Calculated properties

Crystal & System & Functional & Remark & Nearest O neighbour distance from the Al solute [angstrom] & Al solute charge from Bader analysis [e] & Al solute Voronoi volume [Å^3] \\
\hline
Al substituting for Ti at the coherent interface of C54 TiSi2(001) with O-terminated α-quartz SiO2(0001) & most stable site, one solute atom per 0.59 nm², matched at 1:1 surface cells, rotated by 0.1°, SiO2 strained by -2.9% and -3.4%, with a the shortest axis and c the longest & r2SCAN & an idealized interface, with no sites tried inside the SiO2 & 1.69 & 2.36 & 13.7 \\